HSE06+D3 gives silicon diselenide (SiSe2) (space group P42/nmc) a net moment of 0.0 μB per atom. r²SCAN predicts that a neutral O vacancy in K2ZrO3 (space group Pnma) has a change of the net moment by a vacancy of 0.00 μB.